DFT results

According to rev-vdW-DF2, the dissociation of SiBr2Cl2* into SiBrCl2* and Br* on the Si-terminated HfSi(210) surface (lattice parameters b < c < a) has a Si-Br distance in the transition state (breaking bond) of 2.36 Å, a magnitude of the transition state's imaginary frequency (rigid slab) of 74 cm-1, a net Bader charge on the adsorbate in the transition state of -0.41 e and a zero-point correction to the forward barrier of -0.02 eV.